Calculated properties

| Crystal | Space group | System | Theory | Remark | γ_surf [J/m^2] |
|---|---|---|---|---|---|
| intermetallic EuIn4 | C2/m | (110)-oriented surface, 8.8 Å thick layer | r2SCAN | - | 0.62 |
| strontium gold phosphide SrAu2P | I-4m2 | (100)-oriented surface, 6.5 Å thick layer | HSE06 | doubtful: it includes the strain energy of another functional's geometry | 0.76 |
| alpha-cerium dicarbide | - | (110)-oriented surface, 7.9 Å thick layer | HSE06 | doubtful: it includes the strain energy of another functional's geometry | 0.76 |
| NbTa2SiC4 | P3m1 | (11-20)-oriented surface, 6.6 Å thick layer | HSE06 | doubtful: it includes the strain energy of another functional's geometry | 1.98 |
| CdHgS2 | Pmc21 | (010) surface, 21.5 Å film | Stillinger-Weber (force field) | - | 0.58 |
| zirconium iridium arsenide ZrIrAs | P-6m2 | (11-20)-oriented surface, 10.8 Å thick layer | PBEsol | - | 1.94 |
| ordered Cs0.4Li0.6Br | C2/m | (010)-oriented surface, 6.5 Å thick layer | r2SCAN | - | 0.19 |
| intermetallic Pt2Au | I4/mmm | (110)-oriented surface, 5.9 Å thick layer | BEEF-vdW | doubtful: it includes the strain energy of another functional's geometry | 1.47 |